Calculated properties

According to HSE06@PBE, the (11-20) facet of wurtzite boron nitride (3.8 Å film) has an electron affinity of 3.5 eV. In experiments on BN (cubic, F-43m), the electron affinity is -0.3 eV.
According to PBEsol, the (110) facet of Heusler LuCu₂In (space group Fm-3m) (4.6 Å film) has a work function of 3.7 eV.
According to PET-OMat-S (machine-learned potential), a neutral Ca vacancy in LiCaN (space group Pnma) (24-atom cell, from the pure elements) has a formation energy of 4.1 eV.
At the PBE level, the (110) facet of chalcopyrite copper gallium diselenide (space group I-42d) (5.9 Å film) shows an ionization energy of 5.3 eV.
At the PBEsol level, Ti4CrWN6 (space group C2/m) shows a density of states within about 0.4 eV of the Fermi level of 0.483 states/eV per atom, a spin polarisation near the Fermi level of 5.08 % and a largest spin moment on one atom of 2.017 μB.
According to optB88-vdW, the (100) facet of HfTiSi₂ (space group Pmn2₁) (3.7 Å film) has a density of states within about 0.2 eV of the Fermi level of 0.751 states/eV per atom.
According to PET-OMat-S+D3(BJ) (machine-learned potential), InScGa₂Al₂N₆ (space group Cm) has a volume of 12 Å³/atom.
According to HSE06@PBE, the (001) facet of HZO (space group P2₁/c) (5.4 Å film) has a computed band gap of 5.2 eV.
According to r2SCAN, the (110) facet of CsCl-type MgLa (8.4 Å film) (remark: doubtful: it includes the strain energy of another functional's geometry) has a surface energy of 0.8 J/m2.
According to r2SCAN+D3(BJ), the (11-20) facet of Li₅NCl₂ (space group R-3m) (3.6 Å film) has an ionization energy of 3.1 eV.
At the PBE level, the (010) facet of CoPd₂Ni₃ (space group Amm2) (5.6 Å film) shows a work function of 4.8 eV.
According to PBE+D3(BJ), the (10-10) surface of CuBi (space group P63/mmc) (11.3 Å film) has a computed band gap of 0.0 eV. In the lab, bulk CuBi (NiAs type, P63/mmc) shows a band gap of 0 eV (a metal, no gap).